Calculated properties

At the r²SCAN-D4/SMD//B3LYP-D4 level, the aqueous cleavage of the Si-Si bond of SiF3-SiF3 (a cluster model of silicon) by OH⁻ (3 further explicit waters, etchant at 1 mol/L, associative path) (remark: this method missed its lab check) shows an effective activation Gibbs energy at 25 °C (maximum rise above the lowest preceding minimum, reactants included) of 49.1 kJ mol⁻¹ and a decadic logarithm of the Eyring–Polanyi rate per bond in s⁻¹ at 25 °C with etchant at 1 mol dm⁻³ of 4.2.
According to r²SCAN-D4/SMD//B3LYP-D4, the aqueous cleavage of the Ti-N bond of Ti(NH2)3-NHTi(NH2)3 (a cluster model of a nitrogen-rich nitride of Ti) by HO2⁻ (keeping its O-O bond) (with 3 extra explicit water molecules and 1 M etchant, route where the new group first attaches to the metal) (remark: this method missed its lab check; the metal has fewer neighbors than in many solids, so may react far more easily than its film; the metal may hold too few waters; ωB97M-V's barriers on metals are below measured ones; forms with a further bridge, which can be much lower, were left out) has an effective activation Gibbs energy at 25 °C (maximum rise above the lowest preceding minimum, reactants included) of 38.4 kJ mol⁻¹ and a decadic logarithm of the Eyring–Polanyi rate per bond in s⁻¹ at 25 °C with etchant at 1 mol dm⁻³ of 6.1.
At the LC-ωPBE-D3(BJ)/SMD//B3LYP-D4 level, H$_3$PO$_4$ attack on cluster-modeled low-k organosilicate (Si(OSiH$_3$)(OH)$_2$-CH$_3$) in water with Si-C bond rupture (explicit solvation by 3 extra waters, 1 molar etchant, direct channel, not via an adduct) (remark: this method missed its lab check; a lower path may exist) shows an effective activation Gibbs energy at 25 °C (maximum rise above the lowest preceding minimum, reactants included) of 179.0 kJ mol⁻¹ and a decadic logarithm of the Eyring–Polanyi rate per bond in s⁻¹ at 25 °C with etchant at 1 mol dm⁻³ of -18.6.
At the ωB97M-V/C-PCM//B3LYP-D4 level, Si-Si oxidation in the Si(SiH$_3$)F$_2$-SiH$_3$ silicon cluster model by H$_2$O$_2$(aq) (4 more waters included explicitly, 1 mol dm⁻³ etchant, oxidation proceeds stepwise) (remark: this method missed its lab check) shows an effective activation Gibbs energy at 25 °C (maximum rise above the lowest preceding minimum, reactants included) of 66.4 kJ mol⁻¹ and a decadic logarithm of the Eyring–Polanyi rate per bond in s⁻¹ at 25 °C with etchant at 1 mol dm⁻³ of 1.2.
According to PBE0-D3(BJ)/SMD//B3LYP-D4, the aqueous cleavage of the Sn-O bond of Sn(OH)3-OGa(OH)2(H2O) (a cluster model of an oxide of In, Ga, Zn or Sn, such as IGZO or ITO) by acid hydrolysis with H3O⁺ (3 further explicit waters, etchant at 1 mol/L, hydrolysis) (remark: this method missed its lab check; the metal has fewer neighbors than in many solids, so may react far more easily than its film; the metal may hold too few waters; ωB97M-V's barriers on metals are below measured ones; forms with a further bridge, which can be much lower, were left out) has an effective activation Gibbs energy at 25 °C (maximum rise above the lowest preceding minimum, reactants included) of 44.7 kJ mol⁻¹ and a decadic logarithm of the Eyring–Polanyi rate per bond in s⁻¹ at 25 °C with etchant at 1 mol dm⁻³ of 5.0.
At the r²SCAN-D4/SMD//B3LYP-D4 level, F⁻-mediated splitting of GeH$_2$(SiH$_3$)-SiH$_3$ (SiGe model cluster) at its Ge–Si bond under aqueous conditions (etchant at 1 mol/L, no additional explicit waters, direct adduct-free path) (remark: this method missed its lab check; rough, as its top isn't a saddle; with so few waters the barrier may be far off; ωB97M-V's barriers for Ge and SiGe are far above those from measured etch rates) shows an effective activation Gibbs energy at 25 °C (maximum rise above the lowest preceding minimum, reactants included) of 96.5 kJ mol⁻¹ and a decadic logarithm of the Eyring–Polanyi rate per bond in s⁻¹ at 25 °C with etchant at 1 mol dm⁻³ of -4.1.
According to r²SCAN-D4/SMD//B3LYP-D4, aqueous In-O scission with the HF/H$_3$O⁺ pair as the etchant (InCl$_2$(H$_2$O)-OIn(OH)$_2$(H$_2$O) cluster for In$_2$O$_3$) (pathway with the new ligand coordinating to the metal first, 3 additional explicit waters, preformed etchant complex at 1 mol/L) (remark: this method missed its lab check; the metal has fewer neighbors than in many solids, so may react far more easily than its film; the metal may hold too few waters; ωB97M-V's barriers on metals are below measured ones; forms with a further bridge, which can be much lower, were left out) has an effective activation Gibbs energy at 25 °C (maximum rise above the lowest preceding minimum, reactants included) of 40.4 kJ mol⁻¹ and a log10(k$_{Eyring}$/s⁻¹) per bond at 25 °C with 1 mol/L pre-associated etchant of 5.7.
According to ωB97M-V/C-PCM//B3LYP-D4, the aqueous cleavage of the In-O bond of In(OH)2(H2O)-OIn(OH)2(H2O) (a cluster model of In2O3) by H2SO4 (3 further explicit waters, etchant at 1 mol/L, its parts already together, an alternative to the lowest path found, a path on which the metal first binds the new group) (remark: this method missed its lab check; the metal has fewer neighbors than in many solids, so may react far more easily than its film; the metal may hold too few waters; ωB97M-V's barriers on metals are below measured ones; forms with a further bridge, which can be much lower, were left out) has an effective activation Gibbs energy at 25 °C (maximum rise above the lowest preceding minimum, reactants included) of 75.0 kJ mol⁻¹.
According to PBE0-D3(BJ)/SMD//B3LYP-D4, Zn–O bond scission in Zn(OH)(H$_2$O)$_2$–OZn(OH)(H$_2$O)$_2$ by the H$_2$PO$_4$⁻ ion in water (cluster model of In-, Ga-, Zn- or Sn-based oxides like IGZO or ITO) (with 3 extra explicit water molecules and 1 M etchant, route where the new group first attaches to the metal) (remark: this method missed its lab check; the metal has fewer neighbors than in many solids, so may react far more easily than its film; the metal may hold too few waters; ωB97M-V's barriers on metals are below measured ones; forms with a further bridge, which can be much lower, were left out) has an effective activation Gibbs energy at 25 °C (maximum rise above the lowest preceding minimum, reactants included) of 20.2 kJ mol⁻¹ and a decadic logarithm of the Eyring–Polanyi rate per bond in s⁻¹ at 25 °C with etchant at 1 mol dm⁻³ of 9.2.
At the PBE0-D3(BJ)/SMD//B3LYP-D4 level, Si–O bond cleavage in Si(OSiH$_3$)(OH)$_2$-OH (a cluster model of SiO$_2$) by H$_2$F$_3$⁻ in aqueous solution (extra explicit waters: 3, etchant: 1 M, mechanism: associative) (remark: this method missed its lab check) shows an effective activation Gibbs energy at 25 °C (maximum rise above the lowest preceding minimum, reactants included) of 53.9 kJ mol⁻¹ and a decadic logarithm of the Eyring–Polanyi rate per bond in s⁻¹ at 25 °C with etchant at 1 mol dm⁻³ of 3.4.
At the r²SCAN-D4/SMD//B3LYP-D4 level, the SiH(OH)$_2$-GeH$_3$ + ClO⁻ reaction in aqueous solution (Si–Ge bond oxidation, SiGe cluster model) (1 M etchant plus 3 more explicit water molecules, one-step oxidation channel, not the lowest channel identified) (remark: this method missed its lab check; only the oxidant's O transfer was searched, and its Cl transfer may be much faster; ωB97M-V's barriers for Ge and SiGe are far above those from measured etch rates) shows an effective activation Gibbs energy at 25 °C (maximum rise above the lowest preceding minimum, reactants included) of 31.1 kJ mol⁻¹.
At the LC-ωPBE-D3(BJ)/SMD//B3LYP-D4 level, breaking of the Hf-O bond of HfF$_3$-OSi(OH)$_3$ by water in aqueous solution (a model cluster for hafnium silicate) (hydrolysis pathway, in pure water, 3 extra water molecules treated explicitly) (remark: this method missed its lab check; the metal has fewer neighbors than in many solids, so may react far more easily than its film; the metal may hold too few waters; ωB97M-V's barriers on metals are below measured ones; forms with a further bridge, which can be much lower, were left out) shows an effective activation Gibbs energy at 25 °C (maximum rise above the lowest preceding minimum, reactants included) of 62.0 kJ mol⁻¹ and a log10 of the reaction rate per bond in 1/s from the Eyring equation for pure water at 25 °C of 1.9.
According to r²SCAN-D4/SMD//B3LYP-D4, the aqueous cleavage of the Si-O bond of SiH(CH$_3$)$_2$-OSiH$_3$ (a cluster model of a silylated oxide or low-k film) by water (microsolvated by 3 additional waters, in pure water, direct adduct-free channel) (remark: this method missed its lab check) has an effective activation Gibbs energy at 25 °C (maximum rise above the lowest preceding minimum, reactants included) of 106.6 kJ mol⁻¹ and a log10 of the reaction rate per bond in 1/s from the Eyring equation for pure water at 25 °C of -5.9.
According to DLPNO-CCSD(T)/CBS//B3LYP-D4 plus ωB97M-V/SMD solvation, the wet-etch step in which aqueous F⁻ breaks the Ge-N bond of GeF$_3$-NH$_2$ (a surface cluster model of surface-oxidized germanium nitride) (extra explicit waters: 3, etchant: 1 M, mechanism: associative) (remark: this method missed its lab check) has an effective activation Gibbs energy at 25 °C (maximum rise above the lowest preceding minimum, reactants included) of 65.5 kJ mol⁻¹ and a decadic logarithm of the Eyring–Polanyi rate per bond in s⁻¹ at 25 °C with etchant at 1 mol dm⁻³ of 1.3.
According to LC-ωPBE-D3(BJ)/SMD//B3LYP-D4, the Ge(OH)F$_2$-SiH$_3$ + HO$_2$⁻ reaction in aqueous solution (Ge–Si bond oxidation, SiGe cluster model) (3 more waters included explicitly, 1 mol dm⁻³ etchant, oxidation proceeds stepwise) (remark: this method missed its lab check; ωB97M-V's barriers for Ge and SiGe are far above those from measured etch rates) has a Δ‡G at 25 °C (greatest increase from the reactants or any preceding local minimum, counting those off the path) of 98.3 kJ mol⁻¹ and a decadic logarithm of the Eyring–Polanyi rate per bond in s⁻¹ at 25 °C with etchant at 1 mol dm⁻³ of -4.4.
At the r²SCAN-D4/SMD//B3LYP-D4 level, the aqueous-phase oxidation of GeF$_3$-SnH$_3$ (a model cluster for GeSn) with H$_2$O$_2$ at the Ge-Sn bond (3 addl. explicit H2O, 1 M etchant, alt. path (not lowest found), stepwise oxidation) (remark: this method missed its lab check; rough, as a constrained structure stands in for a saddle) shows an effective activation Gibbs energy at 25 °C (maximum rise above the lowest preceding minimum, reactants included) of 43.4 kJ mol⁻¹.